Calculations on C on the B site (C_{B}) in Al7BN8 (space group Cm, No. 8) (chemically ordered alloy) with HSE06 (remark: the host's gap may be too narrow; this method missed its lab check) yield a (0/1+) charge transition level above the VBM of 3.13 eV, a donor ionization energy (0/1+) of 1.93 eV, an acceptor ionization energy (1−/0) of 3.93 eV and a (1−/0) charge transition level below the CBM of 1.13 eV.
Calculations on Si on S's site in wurtzite CdS (space group P63mc) with G0W0 from r²SCAN + r²SCAN+rVV10 relaxation energies (remark: an unsure finite-size correction; not converged with the cell's size; not checked against measurements) yield a (2+/4+) charge transition level above the VBM of 0.75 eV.
Calculations on Pt on the Ga site (Pt_{Ga}) in CuAu-I ordered In0.5Ga0.5As (space group P-4m2, No. 115) (spin-polarized, total moment 0 μB at charge state +1 and 1 μB at charge state 0) with r²SCAN (remark: the spin is unsure; this method missed its lab check) yield a (0/1+) charge transition level above the VBM of 0.10 eV and a donor ionization energy (0/1+) of 0.20 eV.
With HSE06, we obtain for a Ti interstitial (Ti_{i}) in m-HfO2 (lowest-energy structure taken separately for each charge) (remark: the spin is unsure; not checked against measurements) a (2+/3+) charge transition level above the VBM of 3.21 eV, a pressure coefficient of ε(+3/+2) − E_V of -13 meV/GPa and a pressure coefficient of E_C − ε(+3/+2) of 13 meV/GPa.
With HSE06, we obtain for an As interstitial (As_{i}) in ceria (CeO2) (space group Fm-3m, No. 225) (remark: a lower state may be missing; r2SCAN misplaces the host's 4f levels; the host's gap may be too narrow; this method missed its lab check) a (2+/3+) charge transition level above the VBM of 2.80 eV, a (2+/3+) charge transition level below the CBM of 0.83 eV, a (0/2+) charge transition level above the VBM of 3.05 eV, a (0/2+) charge transition level below the CBM of 0.58 eV, an acceptor ionization energy (1−/0) of 3.28 eV and a (1−/0) charge transition level below the CBM of 0.35 eV.
Calculations on Cr_W in free-standing monolayer 2H-WSe2 with r²SCAN+rVV10 (remark: such values missed their lab check) yield an acceptor ionization energy (1−/0) of 1.42 eV, a (1−/0) charge transition level below the CBM of 0.28 eV, an ε(0/-1) vs. vacuum of -3.93 eV, a (2−/1−) charge transition level above the VBM of 2.36 eV, a (2−/1−) charge transition level below the CBM of -0.66 eV and an ε(-1/-2) vs. vacuum of -2.99 eV.
Calculations on a K interstitial (K_{i}) in B-Ta2O5 (space group C2/c, No. 15) with r²SCAN with HSE06 band edges (remark: a lower state may be missing; may be too deep; the host's gap is unsure; the carriers probably lie mostly on the host's atoms; only probably shallow) yield a (0/1+) charge transition level above the VBM of 4.71 eV and a donor ionization energy (0/1+) of 0.04 eV.
Calculations on hafnium vacancy in free-standing single-layer 1T-HfS2 with dielectric-dependent range-separated hybrid r²SCAN (remark: one charge is never the lowest in HSE06 (negative U); such values missed their lab check) yield a (0/1+) charge transition level above the VBM of 0.45 eV, a donor ionization energy (0/1+) of 2.61 eV, an ε(+1/0) vs. vacuum of -7.05 eV, an acceptor ionization energy (1−/0) of 2.21 eV, a (1−/0) charge transition level below the CBM of 0.85 eV and an ε(0/-1) vs. vacuum of -5.29 eV.